With PBEsol ΔSCF on r2SCAN+rVV10 geometries, we obtain for an F atom (bonded to Hf, and to Hf of the surface; one of 3 alike) of intact adsorbed HfF4 on OH-terminated amorphous HfO2 (6.7 OH nm⁻²) (areal coverage of 0.84 per square nanometer) (remark: its lab check passed, but had no case like this; one small patch, and a learned potential made the glass) an EB(F 1s) (adsorbate-free surface E_vac = 0, calibrated to one experimental line) of 689.31 eV. With HSE06 ΔSCF on r2SCAN+rVV10 geometries, we obtain for an F atom (in F4HMoO; bonded to Mo) of the adsorbed product of the step O-MoF5* + H2O → O-MoF4(OH)* + HF (earlier: MoF6 binds at O-H and loses F as HF) on hydroxylated α-Al2O3(0001) surface with 15.3 bridging OH groups per nm² (areal coverage of 0.73 per square nanometer) (remark: its lab check passed, but had no case like this; the product may have lower forms; less sure, as electrons probably drifted into a level that the hole pulls down) an EB(F 1s) (adsorbate-free surface E_vac = 0, calibrated to one experimental line) of 688.84 eV. Calculations on an F atom (in F4W; bonded to W, and to Ti of the surface; one of 2 alike) of reacted WF6 (split into F4W (on Si and Ti), F (on Si and Ti) and F (on Ti)) on clean (001)-oriented C54 TiSi2 surface (areal coverage of 0.64 per square nanometer) with RPBE ΔSCF on r2SCAN+rVV10 geometries (remark: its lab check passed, but had no case like this; the thin slab distorts; the surface is metastable, as it has a lower form; other products may be lower) yield a F 1s binding energy (referenced to the Fermi level, calibrated to one measured line) of 685.25 eV. Calculations on an F atom (bonded to Mg of the surface; accepting an H bond from O) of reacted HF (split into F (on Mg) and H (on O)) on bare MgO(100) (coverage 0.71 per nm²) with HSE06 ΔSCF on r2SCAN+rVV10 geometries (remark: its lab check passed, but had no case like this; other products may be lower) yield an EB(F 1s) (adsorbate-free surface E_vac = 0, calibrated to one experimental line) of 687.76 eV.